## MoZrTi2O8 (No. 89)
rMS-RPBEl results
largest atomic spin magnetic moment: 1.650 μ_B

## MgCu2GeSe4 (I-4)
DFT (r2SCAN) results
crystal density: 4.954 g cm⁻³
average nearest-neighbor distance ⟨dNN⟩: 2.427 Å
unit-cell parameter a: 5.646 Å
c-axis length: 11.35 Å
avg. NN distance at the Ge site (4 neighbors): 2.410 Å

## IrGa4Al (No. 140)
hybrid DFT (HSE06) results
remark: without LO-TO splitting
ω_max(Γ): 478 cm-1

## Ti2FePd9 (P4/mmm), +4.5% shear strain between [001] and [100]
MS-PBEl results
total magnetic moment per atom: 0.4 μB per atom